formula  symmetry  system  functional  remark  result
Cs2SnTe4  Pnma  -  r²SCAN+rVV10  -  minimum site-exchange energy of two unlike atoms 1.05 eV
Al2 O4 Sr1  P21  chlorine interstitial (Cl_i)  r2SCAN  -  single-atom chlorine binding energy in the host -1.35 eV; relaxation volume of one Cl interstitial 9.5 Å³; difference in total cell magnetic moment (with minus without one interstitial Cl atom) 1 Bohr magnetons
CaCu2In  Pmma  (001) surface  r2SCAN  on (001), C next to In, H to Ca and In  r2SCAN dissociative adsorption energy of CH4 (adjacent fragments) 0.47 eV
pyrochlore Sc2Si2O7  -  boron replacing silicon (B_Si)  r²SCAN, against HSE06's band edges  -  EC − ED 4.19 eV; depth of the defect's deepest level from the nearer band edge 1.49 eV; defect acceptor level above the valence band edge 1.49 eV; classical capture barrier height in the configuration coordinate diagram 2.08 eV; photon energy at the acceptor emission maximum 3.10 eV
Ni1 Ru63  Fmm2  -  r2SCAN  -  calculated Eg 0.00 eV
lautite (CuAsS)  -  neutral copper vacancy (V_Cu), at the Cu-rich extreme  r2SCAN  -  defect formation enthalpy ΔHf 0.40 eV
Co3 Li4 O16 Te2 Ti3  Cm  -  r²SCAN+U  -  calculated smallest valence-to-conduction band separation at the same k-point 1.84 eV
Heusler Rh2MnGe  Fm-3m  -  r2SCAN  -  rms Fermi velocity 6.51 10⁵ m/s; plasma energy along the a direction 4.68 eV; plasma frequency for light polarized along b 4.68 eV; unscreened plasma frequency along c 4.68 eV